Calculated properties

Q: What does PBEsol give for Ag$_3$Cu$_3$Sn$_2$ (space group Pm) (uniaxial strain ∥ [001]: -1%)?
A: The density of states within about 0.2 eV of the Fermi level is 0.252 states/eV per atom, the energy relative to the unstrained cell is 0.213 meV/atom and the uniaxial stress, positive in tension is -0.371 GPa.

Q: What does r²SCAN give for Zr$_3$SiO$_4$ (space group Imm2)?
A: The density of states within about 0.2 eV of the Fermi level is 0.338 states/eV per atom.

Q: What does r2SCAN+D3(BJ)-ATM+SOC give for RuB$_2$ (ruthenium diboride) (space group Fddd) (remark: doubtful)?
A: The density of states within about 0.2 eV of the Fermi level is 0.066 states/eV per atom.

Q: What does LDA give for Sm-type metallic lithium (uniaxial strain ∥ [0001]: +2%)?
A: The density of states within about 0.2 eV of the Fermi level is 0.499 states/eV per atom and the mean Fermi velocity is 7.661 10⁵ m/s.

Task: estimate the revPBE result for Ag2HgSi (space group F-43m).
Answer: density of states within about 0.2 eV of the Fermi level 0.476 states/eV per atom and mean Fermi velocity 7.513 10⁵ m/s

Task: estimate the WC result for CaFe2HfO6 (space group R32).
Answer: density of states within about 0.2 eV of the Fermi level 0.527 states/eV per atom, spin polarisation near the Fermi level -61.64 % and largest spin moment on one atom 2.752 μB

Task: estimate the r²SCAN result for TiAu$_2$ (space group I4/mmm) (biaxially strained by +0.8% in the (001) plane).
Answer: density of states within about 0.2 eV of the Fermi level 0.470 states/eV per atom, mean Fermi velocity 3.153 10⁵ m/s, spin polarisation near the Fermi level 44.81 %, largest spin moment on one atom 0.424 μB, energy relative to the unstrained cell 1.456 meV/atom and mean in-plane stress, positive in tension 1.888 GPa

Q: What does r²SCAN give for anti-CdI2-type disilver monofluoride?
A: The density of states within about 0.2 eV of the Fermi level is 0.112 states/eV per atom, the shear modulus (Hill average) is 21.53 GPa, the Young's modulus (Hill average) is 60.11 GPa, the elastic constant C11 is 113.0 GPa, the elastic constant C12 is 67.72 GPa and the elastic constant C13 is 85.05 GPa.

Task: estimate the PBEsol result for CoAg (space group P-6m2) (-1.2% uniaxial strain along [11-20]).
Answer: density of states within about 0.2 eV of the Fermi level 1.147 states/eV per atom, mean Fermi velocity 2.942 10⁵ m/s, spin polarisation near the Fermi level -73.61 % and largest spin moment on one atom 1.758 μB

Task: estimate the LAK result for MoP (space group P-6m2).
Answer: density of states within about 0.2 eV of the Fermi level 0.339 states/eV per atom and mean Fermi velocity 6.789 10⁵ m/s

Task: estimate the PBE result for NbWO$_4$ (space group Cmmm) (uniaxial strain ∥ [001]: +1.5%).
Answer: density of states within about 0.2 eV of the Fermi level 0.512 states/eV per atom, energy relative to the unstrained cell 2.298 meV/atom and uniaxial stress, positive in tension 4.434 GPa

Task: estimate the PBE+D3(BJ) result for Ti$_2$P$_2$As$_3$I$_3$ (space group Cm) (uniaxial strain ∥ [010]: +3%, transverse dimensions constant).
Answer: density of states within about 0.2 eV of the Fermi level 0.451 states/eV per atom, energy relative to the unstrained cell 4.732 meV/atom and uniaxial stress, positive in tension 2.027 GPa

Task: estimate the LDA result for Re$_3$Mn$_3$In$_2$C$_2$ (space group P4mm) (biaxially strained by +1% in the (110) plane) (remark: not the ground state).
Answer: density of states within about 0.2 eV of the Fermi level 0.977 states/eV per atom, spin polarisation near the Fermi level 6.60 % and largest spin moment on one atom 1.891 μB

Task: estimate the r²SCAN result for Cs2TlNiF6 (space group Fm-3m).
Answer: density of states within about 0.2 eV of the Fermi level 0.152 states/eV per atom, spin polarisation near the Fermi level 99.82 % and largest spin moment on one atom 1.261 μB

Q: What does LDA give for Ga4N3Sb (space group P3m1) (at 2 GPa)?
A: The density of states within about 0.2 eV of the Fermi level is 0.156 states/eV per atom.

Q: What does PBE give for TaWS2Se2 (space group P3m1) (+1.5% biaxial strain in the (0001) plane)?
A: The density of states within about 0.2 eV of the Fermi level is 0.429 states/eV per atom.

Task: estimate the PBE result for hcp elemental rubidium (space group P6$_3$/mmc).
Answer: density of states within about 0.2 eV of the Fermi level 0.909 states/eV per atom

Task: estimate the PBEsol result for Pt2Si (space group P63/mmc) (at 10 GPa).
Answer: density of states within about 0.2 eV of the Fermi level 0.435 states/eV per atom

Task: estimate the PBE result for Ti3MoN2 (space group Imm2).
Answer: density of states within about 0.2 eV of the Fermi level 0.697 states/eV per atom

Task: estimate the LAK result for La2Au4AgPb (space group R-3m).
Answer: density of states within about 0.2 eV of the Fermi level 0.377 states/eV per atom

Task: estimate the PBEsol result for TaWO$_5$ (space group Amm2) ((100)-plane biaxial strain: +4.5%, cell clamped out of plane).
Answer: density of states within about 0.2 eV of the Fermi level 0.366 states/eV per atom, energy relative to the unstrained cell 80.18 meV/atom and mean in-plane stress, positive in tension 18.36 GPa

Q: What does PBEsol give for WTi$_3$C$_4$ (space group R$\bar{3}$m) (biaxially strained by -2% in the (0001) plane)?
A: The density of states within about 0.2 eV of the Fermi level is 0.260 states/eV per atom, the energy relative to the unstrained cell is 16.00 meV/atom and the mean in-plane stress, positive in tension is -13.15 GPa.

Q: What does PBEsol give for TaTi2VSi4 (space group Pmmm) (-1.2% biaxial strain in the (001) plane)?
A: The density of states within about 0.2 eV of the Fermi level is 0.556 states/eV per atom.

Q: What does PBE give for Cu$_2$IrGa (space group Fm$\bar{3}$m) (at the lattice parameters of Cu$_2$CoGa)?
A: The density of states within about 0.2 eV of the Fermi level is 0.407 states/eV per atom and the mean Fermi velocity is 7.331 10⁵ m/s.

Q: What does PBEsol give for Zr$_3$Al (space group Pm$\bar{3}$n)?
A: The density of states within about 0.2 eV of the Fermi level is 1.134 states/eV per atom, the shear modulus (Hill average) is 49.72 GPa, the Young's modulus (Hill average) is 128.9 GPa, the elastic constant C11 is 189.6 GPa, the elastic constant C12 is 63.66 GPa and the elastic constant C44 is 42.43 GPa.
Experiment gives Zr3Al (L1_2, Pm-3m) a Young's modulus of 135 GPa.

Q: What does PBEsol give for HfNbTi$_2$Si$_4$ (space group Pmmm) (at a pressure of 7.5 GPa)?
A: The density of states within about 0.2 eV of the Fermi level is 0.517 states/eV per atom.

Task: estimate the r2SCAN+rVV10 result for CoPbH$_3$ (space group Cmcm) (biaxially strained by +2.4% in the (010) plane).
Answer: density of states within about 0.2 eV of the Fermi level 0.438 states/eV per atom, energy relative to the unstrained cell 5.644 meV/atom and mean in-plane stress, positive in tension 3.441 GPa

Task: estimate the LDA result for an isolated sheet of NbMoTe$_4$ (biaxial in-plane strain ε = +4%).
Answer: density of states within about 0.2 eV of the Fermi level 0.785 states/eV per atom

Task: estimate the LDA result for LaYTi$_2$O$_6$ (space group P4/mmm).
Answer: density of states within about 0.2 eV of the Fermi level 0.365 states/eV per atom

Q: What does WC give for CrFeB$_2$ (space group Pmc2$_1$)?
A: The density of states within about 0.2 eV of the Fermi level is 0.735 states/eV per atom, the spin polarisation near the Fermi level is -10.91 % and the largest spin moment on one atom is 1.397 μB.

Task: estimate the WC result for ReVS4 (space group P-6m2, hexagonal).
Answer: density of states within about 0.2 eV of the Fermi level 0.817 states/eV per atom

Task: estimate the r²SCAN result for Zr$_2$CN (space group R$\bar{3}$m) (biaxially strained by +3% in the (0001) plane).
Answer: density of states within about 0.2 eV of the Fermi level 0.252 states/eV per atom, mean Fermi velocity 8.165 10⁵ m/s, energy relative to the unstrained cell 34.80 meV/atom and mean in-plane stress, positive in tension 14.33 GPa